hexagonal ordered In2Ga0.5Al0.5Pd in P-6m2, No. 187
functional: PBEsol
DOS within ~0.2 eV of EF: 0.381 states/eV per atom

tetragonal WRu4Ag3 in I4/mmm, No. 139
functional: r2SCAN+rVV10
DOS within ~0.2 eV of EF: 1.172 states/eV per atom

tetragonal Ru2PtGa3 in P4/mmm, No. 123
functional: PBEsol
DOS within ~0.2 eV of EF: 0.496 states/eV per atom

orthorhombic Nb2TaVGe2 in Immm, No. 71
functional: SG4
DOS within ~0.2 eV of EF: 0.635 states/eV per atom

hexagonal Hf3Zr3GaBi2 in P-62m, No. 189
functional: WC
DOS within ~0.2 eV of EF: 0.382 states/eV per atom

tetragonal Mo5CuAl4 in P4/mmm, No. 123
functional: PBEsol
DOS within ~0.2 eV of EF: 0.693 states/eV per atom

tetragonal Cu6AlGe in P4/mmm, No. 123, lattice fixed to that of Cu6InGe
functional: HISS
DOS within ~0.2 eV of EF: 0.197 states/eV per atom

tetragonal MnCo3Pt2Ni2 in P-4m2, No. 115, P = 12 GPa
functional: HSE06
DOS within ~0.2 eV of EF: 0.358 states/eV per atom
spin polarisation near the Fermi level: -36.09 %
maximum atom-resolved spin moment: 4.010 μB

Sc5Pt4Sn in P4/mmm, +0.8% uniaxial strain along [100]
functional: LDA (VWN)
DOS within ~0.2 eV of EF: 0.667 states/eV per atom

TaRh2B4 in Immm
functional: LDA (VWN)
DOS within ~0.2 eV of EF: 0.220 states/eV per atom

orthorhombic TaCu5 in Cmmm, No. 65
functional: PBEsol
DOS within ~0.2 eV of EF: 0.614 states/eV per atom
Hill-averaged shear modulus GH: 50.16 GPa
E_Hill: 137.5 GPa
Poisson's ratio from the Hill-averaged bulk and shear moduli: 0.370
longitudinal sound speed in the polycrystalline material: 4.709 km/s
polycrystalline transverse sound velocity: 2.137 km/s

hexagonal La2PdAs2 in P63/mmc, No. 194, P = 0.5 GPa
functional: r2SCAN
DOS within ~0.2 eV of EF: 0.177 states/eV per atom